{"compound": "MgLi2C2O6", "space_group": "R-3m, rhombohedral", "method": "DFT-PBEsol", "remark": "without LO-TO splitting", "top optical phonon [cm-1]": 1467}